DFT results

Within MACE-MPA-0 (machine-learned potential), TiGeO4 (space group P2_1/c, no. 14) is found to have a formation energy of -2.46 eV per atom.
Within SevenNet-0 (machine-learned potential), PdNi2AsTe (space group P2_1/m, no. 11) is found to have a formation energy of -0.33 eV per atom.
AuGa3As2Se2 (space group P-4m2, no. 115) was studied in r2SCAN meta-GGA, where its formation energy equals -0.40 eV per atom.
Fe4Co2PdNi (space group Amm2, no. 38) was studied in HSE06 hybrid DFT (remark: doubtful: it includes the strain energy of another functional's geometry), where its formation energy equals -0.16 eV per atom.